Computed values

formula  symmetry  case  method  remark  result
PtTe2  P-3m1  neutral Te-on-Pt antisite, 27-atom cell  r²SCAN+rVV10  -  density of states within about 0.4 eV of the Fermi level 0.400 states/eV per atom
Zr2CN  P4/mmm  V_C^×, 32-atom host supercell  DFT (r2SCAN)  -  density of states within about 0.4 eV of the Fermi level 0.255 states/eV per atom
A15 Nb3Sn  Pm-3n  -  DFT (PBEsol)  doubtful  density of states within about 0.4 eV of the Fermi level 1.077 states/eV per atom
BaSrPd4As4  C2/m  V_As^× (site 2 of 2), 30-atom host supercell  DFT (r2SCAN)  -  density of states within about 0.4 eV of the Fermi level 0.449 states/eV per atom
CuCrSe2  R3m  V_Cr^×, 28-atom host supercell  DFT (PBE)  -  density of states within about 0.4 eV of the Fermi level 0.301 states/eV per atom; spin polarisation near the Fermi level 56.02 %; net spin moment of the cell 15.66 μB; largest spin moment on one atom 2.961 μB
Si9C  R3m  V_Si^× (site 6 of 9), 40-atom host supercell  DFT (r2SCAN)  -  density of states within about 0.4 eV of the Fermi level 0.135 states/eV per atom
Cu5Ag3  I4/mmm  -  DFT (PBEsol)  -  density of states within about 0.4 eV of the Fermi level 0.308 states/eV per atom; shear modulus (Hill average) 47.27 GPa; Young's modulus (Hill average) 127.8 GPa; highest zone-centre vibration of the computed cell 247.1 cm⁻¹; Poisson's ratio (Hill average) 0.352; longitudinal speed of sound in a polycrystal 4.574 km/s
C14 ZrAl2  P63/mmc  V_Zr^×, 36-atom host supercell  DFT (r2SCAN)  -  density of states within about 0.4 eV of the Fermi level 0.331 states/eV per atom
FePd  R-3m  neutral Fe-on-Pd antisite, 32-atom cell  DFT (PBE)  -  density of states within about 0.4 eV of the Fermi level 0.970 states/eV per atom; spin polarisation near the Fermi level -64.87 %; net spin moment of the cell 53.26 μB; largest spin moment on one atom 2.984 μB
WGeSi  I4mm  Sn substituting for Ge, 1 in 9  RPBE  -  density of states within about 0.4 eV of the Fermi level 0.191 states/eV per atom
ScCu2N2I  P-6m2  V_Sc^×, 24-atom host supercell  DFT (r2SCAN)  doubtful: a reported test of magnetic order or of stability may not show what is said of it  density of states within about 0.4 eV of the Fermi level 0.521 states/eV per atom
HfTiN2  Pmmn  -  DFT-LDA  -  density of states within about 0.4 eV of the Fermi level 0.355 states/eV per atom
Ba2TaSnO6  P4/mmm  -  DFT (PBE)  -  density of states within about 0.4 eV of the Fermi level 0.157 states/eV per atom
CoIrPdNi5Si8  Pm  -  DFT (r2SCAN)  -  density of states within about 0.4 eV of the Fermi level 0.265 states/eV per atom; energy of mixing from CoPd2Ni5Si8 and CoIr2Ni5Si8 in the Pm structure -3.020 meV/atom
Hf2TiCN2  I4mm  W_Ti, substitution level 1/5  DFT (PBEsol)  -  density of states within about 0.4 eV of the Fermi level 0.304 states/eV per atom
W3Mo5N8  Cm  neutral N vacancy (site 6 of 6), 32-atom cell  DFT (r2SCAN)  -  density of states within about 0.4 eV of the Fermi level 0.372 states/eV per atom
Fe6GaBi  P-6m2  Cu_Fe (site 1 of 2), substitution level 1/18  DFT (PBEsol)  -  density of states within about 0.4 eV of the Fermi level 0.800 states/eV per atom; spin polarisation near the Fermi level -22.04 %; net spin moment of the cell 38.01 μB; largest spin moment on one atom 2.279 μB
Si3C  R-3m  -  DFT (PBEsol)  -  density of states within about 0.4 eV of the Fermi level 0.223 states/eV per atom
Au3CdPb  P3m1  -  DFT-LDA  -  density of states within about 0.4 eV of the Fermi level 0.310 states/eV per atom
LiLaSnP2  Pmmm  -  DFT (PBEsol)  -  density of states within about 0.4 eV of the Fermi level 0.326 states/eV per atom
TiPO4  Cmcm  -  SCAN  doubtful  density of states within about 0.4 eV of the Fermi level 0.206 states/eV per atom
ScNbInC  P63mc  neutral Nb vacancy, 32-atom cell  DFT (r2SCAN)  -  density of states within about 0.4 eV of the Fermi level 0.510 states/eV per atom
Co4HfZrSi4  Cmmm  -  SCAN  -  density of states within about 0.4 eV of the Fermi level 0.447 states/eV per atom
IrNi3GeSi3  Pm  -  DFT (PBEsol)  -  density of states within about 0.4 eV of the Fermi level 0.289 states/eV per atom; shear modulus (Hill average) 87.57 GPa; Young's modulus (Hill average) 227.3 GPa; Poisson's ratio (Hill average) 0.298
YNiAl  P-62m  Al_Ni^× (9-fold site), 27-atom host supercell  DFT (r2SCAN)  -  density of states within about 0.4 eV of the Fermi level 0.640 states/eV per atom
TaWS3Se  P3m1  -  rev-vdW-DF2  -  density of states within about 0.4 eV of the Fermi level 0.345 states/eV per atom
SnSi5Ge3C3  Cm  -  DFT (PBEsol)  -  density of states within about 0.4 eV of the Fermi level 0.106 states/eV per atom; energy of mixing from SnSi5Ge6 and SnSi5C6 in the Cm structure 283.8 meV/atom
In6GaSb7  R3m  -  DFT (r2SCAN)  doubtful  density of states within about 0.4 eV of the Fermi level 0.033 states/eV per atom
sudburyite (PdSb)  -  Cd_Sb, substitution level 1/16  DFT (PBE)  -  density of states within about 0.4 eV of the Fermi level 0.461 states/eV per atom
ZrSSe  P63mc  -  PBE+D3(BJ)  doubtful  density of states within about 0.4 eV of the Fermi level 0.251 states/eV per atom
NiCuAl  P3m1  Ni_Al^×, 27-atom host supercell  DFT (r2SCAN)  doubtful: the average over energy may be far from the value at the Fermi level itself, and can even change the other way  density of states within about 0.4 eV of the Fermi level 0.586 states/eV per atom
PdCu4Al4Sn  Cm  neutral Al-on-Cu antisite (next to 4 Al, 3 Cu, 1 Pd and 2 Sn), 30-atom cell  DFT (PBE)  -  density of states within about 0.4 eV of the Fermi level 0.252 states/eV per atom